Calculated properties

Q: What does DFT (r2SCAN) give for the (101) face of tetragonal Cu<sub>4</sub>Si (space group I4/m, no. 87) (top layer Cu, then Cu and Si)?
A: The work function is 4.3 eV.

Task: estimate the DFT (r2SCAN) result for the (001) surface of SrAuSn2 (space group Cmcm) (ending in SrAuSn2 over SrAuSn2).
Answer: work function 3.9 eV

Task: estimate the DFT (r2SCAN) result for the (0001) surface of YGa2 (space group P6/mmm) (ending in 2 Ga over Y).
Answer: work function 4.4 eV

Task: estimate the DFT (r2SCAN) result for the (001) surface of ZrCuSiAs (space group P4/nmm) (ending in 2 Cu over As).
Answer: work function 4.9 eV

Task: estimate the DFT (r2SCAN) result for the (100) face of orthorhombic Y<sub>2</sub>Pd (space group Pnma, no. 62) (top layer half a layer of Y, then Y and Pd).
Answer: work function 2.8 eV

Q: What does DFT (r2SCAN) give for the (10-11) surface of Y2Rh3Ge (space group R-3m) (ending in half a plane of Y over Rh2Ge)?
A: The work function is 2.9 eV.

Q: What does DFT (r2SCAN) give for the (10-11) face of rhombohedral Zr<sub>3</sub>Ru<sub>4</sub>In (space group R-3m, no. 166) (top layer half a layer of In, then Ru)?
A: The work function is 3.9 eV.

Task: estimate the DFT (r2SCAN) result for the (10-11) face of rhombohedral Fe<sub>3</sub>Rh<sub>4</sub>Zn (space group R-3m, no. 166) (top layer Rh, then Fe, Rh, Fe, Rh and Fe).
Answer: work function 4.2 eV

Task: estimate the DFT (r2SCAN) result for the (110) face of tetragonal Tb<sub>2</sub>Cu<sub>2</sub>In (space group P4/mbm, no. 127) (top layer half a layer of Tb, then 2 In).
Answer: work function 3.9 eV

Q: What does DFT (r2SCAN) give for the (100) face of Cr3Si-type V<sub>3</sub>As (top layer half a layer of V, then V<sub>2</sub>As)?
A: The work function is 3.8 eV.

Task: estimate the DFT (r2SCAN) result for the (100) surface of Ti3NiAl2N (space group Fd-3m) (ending in half a plane of Ti over Ti).
Answer: work function 3.2 eV

Task: estimate the DFT (r2SCAN) result for the (10-11) face of rhombohedral silicon hexaboride (space group R-3m, no. 166) (top layer Si, then B).
Answer: work function 4.2 eV